With r2SCAN+rVV10, we obtain for polar orthorhombic (Pca21) ZrO2 with Al on 6.25% of the cation sites and Ta on 6.25% of the cation sites ((001) film at 0% biaxial strain, one quasi-random Zr28Al2Ta2O64 cell, single domain, axis 1 the long one and 3 along the polarization as counted from fluorite) an e33 (clamped-ion) of 0.61 C/m2, an e33, ionic part of -2.40 C/m2 and a clamped-ion elastic constant C33 of 438 GPa.
With r2SCAN+rVV10, we obtain for wurtzite-type AlN with zinc substituted on 8.33% and hafnium on 8.33% of the cation sites ((0001) film at +3% biaxial strain, one quasi-random Al40Zn4Hf4N48 cell, single domain) an e33 (clamped-ion) of -0.33 C/m2, an e33, ionic part of 2.86 C/m2 and a clamped-ion elastic constant C33 of 392 GPa.